DFT results

ScZr2Sb2 (space group P4/mbm) | r²SCAN | absorption cross section per particle volume (C_abs/V) for a small sphere immersed in water, 400 to 700 nm 15 μm²/μm³ | absorption cross section per particle volume (C_abs/V) for a small sphere immersed in water, 700 to 1350 nm 4.8 μm²/μm³
Ba2Ag3Au (space group Fmmm) | r²SCAN | absorption cross section per particle volume (C_abs/V) for a small sphere immersed in water, 400 to 700 nm 32 μm²/μm³ | absorption cross section per particle volume (C_abs/V) for a small sphere immersed in water, 700 to 1350 nm 8.2 μm²/μm³